BiAs3Se6 (P21/m, #11) was studied in hybrid DFT (HSE06), where its theoretical smallest direct gap equals 1.280 eV. Within hybrid DFT (HSE06), RuRhCo2Al4 (I4/mmm) is found to have a bulk modulus of 211 GPa. CoPt3 (Pmmn, #59) was studied in OFR2 (remark: doubtful: it includes the strain energy of another functional's geometry), where its formation energy equals 0.0 eV per atom. Ti2SnN (P63/mmc) was studied in PET-MAD-S 1.6 (machine-learned potential), where its formation energy equals -1.2 eV per atom.